Calculated properties

r²SCAN+rVV10 run on Ca₃MgPSbI₂ [Pm] finished: electron effective mass = 0.42 m₀